First-principles data

Formula & Symmetry & Case & measured & Theory & Remark & Result \\
\hline
NaNbO3 & Pm-3m & - & - & WC & - & lowest optical phonon at the zone centre (negative if imaginary) -167.7 cm⁻¹ \\
Lu$_{2}$TiNbO$_{7}$ & Cm & - & - & MACE-MPA-0 (machine-learned potential) & - & lowest optical phonon at the zone centre (negative if imaginary) 82.61 cm⁻¹ \\
Ga$_{3}$Al$_{2}$P$_{4}$Sb & R3m & - & - & TASK & - & hole mass (harmonic mean over directions) 0.231 m_e; median energy of the optical transitions 5.424 eV \\
Ta$_{3}$Mn$_{2}$Ag & P4/mmm & - & - & DFT-PBEsol & - & elastic constant C33 280.8 GPa; elastic constant C44 89.89 GPa; Poisson's ratio (Hill average) 0.328; longitudinal speed of sound in a polycrystal 4.789 km/s; transverse speed of sound in a polycrystal 2.424 km/s; elastic Debye temperature 327.6 K \\
C$_{4}$H$_{10}$N$_{2}$O$_{4}$ & Pccn & -1% biaxial strain in the (010) plane & - & r2SCAN+D3(BJ)-ATM & - & theoretical band gap 5.7 eV \\
SrSiS$_{3}$ & Pm$\bar{3}$m & - & - & PBEsol+SOC & - & density of states within about 0.2 eV of the Fermi level 0.395 states/eV per atom \\
BeAs$_{2}$ & C2/c & at 16 GPa & - & DFT-PBEsol & - & volume 16 Å³ per atom \\
Ca$_{3}$Cd$_{4}$In$_{2}$ & C2/m & - & - & DFT-r2SCAN & - & density of states within about 0.2 eV of the Fermi level 0.384 states/eV per atom \\
Ba$_{2}$CaCu$_{2}$Tl$_{2}$O$_{8}$ & I4/mmm & at 4 GPa & - & DFT-r2SCAN & - & density of states within about 0.4 eV of the Fermi level 0.142 states/eV per atom \\
KAg$_{2}$PCl$_{6}$ & R3 & +2% biaxial strain in the (0001) plane & - & MACE-MPA-0 (machine-learned potential) & - & volume 32 Å³ per atom \\
Cr$_{6}$NiPt & Pm$\bar{3}$ & - & - & DFT-HSE06 & doubtful: a missing or small moment may come from starting with too little spin, or none & formation energy 0.9 eV per atom \\
MnCo$_{2}$Al & Fm$\bar{3}$m & - & saturation moment per atom = 1.01 μB (bulk) & DFT (LDA) & - & net magnetic moment 1.0 μB per atom \\
NiO & Fm-3m & +1.6% biaxial strain in the (001) plane & unstrained NiO (Fm-3m): ordered moment = 1.77 μB (for Ni) & DFT-r2SCAN & not the ground state & largest spin moment on one atom 1.695 μB; energy relative to the unstrained cell 5.670 meV/atom; mean in-plane stress, positive in tension 6.183 GPa \\
FeNi$_{9}$Cu$_{2}$ & P4/mmm & - & - & WC & - & density of states within about 0.4 eV of the Fermi level 1.189 states/eV per atom; spin polarisation near the Fermi level -49.47 %; largest spin moment on one atom 2.765 μB \\
CoNiMn2 & P-6m2 & - & - & r2SCAN+rVV10 & doubtful: the run may have ended in a false, metastable or unconverged electronic or spin state & density of states within about 0.2 eV of the Fermi level 1.362 states/eV per atom \\
Cs$_{2}$InF$_{5}$ & P4/mmm & +1.5% biaxial strain in the (001) plane, other dimensions held & - & DFT-r2SCAN & - & theoretical band gap 5.9 eV \\